Calculations on a (110)-oriented surface of RhFe<sub>4</sub>Ti<sub>5</sub> (P4/mmm) (6.2 Å thin film) with GGA-PBEsol yield a density of states within about 0.2 eV of the Fermi energy of 0.939 states/eV per atom and a maximum local spin moment of 0.970 μ_B.
Calculations on the (11-20) surface of ZrCuAl (P-6m2) (4.2 Å film) with r2SCAN+SOC yield a density of states within about 0.4 eV of the Fermi energy of 1.060 states/eV per atom.
Calculations on MoSi2-type AlCr<sub>2</sub> with LDA yield a density of states within about 0.4 eV of the Fermi energy of 0.796 states/eV per atom.
With PET-OMAD-S (machine-learned potential), we obtain for a (001)-oriented surface of Nb<sub>2</sub>Zr<sub>2</sub>C<sub>3</sub> (C2/m) (5.3 Å thin film) a surface formation energy of 2.12 J m⁻².
With HISS, we obtain for a (010)-oriented surface of NiGeP<sub>3</sub> (Cc) (21.1 Å thin film) a density of states within about 0.2 eV of the Fermi energy of 0.210 states/eV per atom.
With r²SCAN, we obtain for a (100)-oriented surface of Cu<sub>4</sub>Ni<sub>4</sub>Pt (I4/mmm) (15.2 Å thin film) a density of states within about 0.2 eV of the Fermi energy of 0.822 states/eV per atom, a spin polarization near E<sub>F</sub> of -51.50 % and a maximum local spin moment of 0.909 μ_B.
Calculations on a neutral vacancy on the vanadium sublattice (6-fold site) in GaV<sub>5</sub>Ge<sub>2</sub> (C2/c) (vs. pure elements, 32 atoms/cell) with SG4 (remark: doubtful: it includes the strain energy of another functional's geometry) yield a defect formation enthalpy ΔH<sub>f</sub> of 2.64 eV.
Calculations on V2RhPd2 (I4/mmm) with HSE yield a density of states within about 0.2 eV of the Fermi energy of 0.513 states/eV per atom.